First-principles data

Within rev-vdW-DF2, Ge2As2Te5 (P-3m1) (P-3m1 order with 29% unlike pairs) is found to have a lattice constant a of 4.155 Å, a lattice constant c of 16.59 Å, a density of 6.248 g/cm³ and a mean distance to the nearest neighbour of 2.918 Å. Measurements on Ge2As2Te5 (trigonal, P-3m1) find a = 4.084, c = 17.01 Å and a density of 6.3 g/cm³ (X-ray density).
Within DFT-PBEsol, MnCoKAs₂ (I4̄m2, #119) is found to have a lattice constant a of 3.775 Å, a lattice constant c of 13.60 Å, a density of 5.189 g/cm³ and a mean distance to the nearest neighbour of 2.534 Å.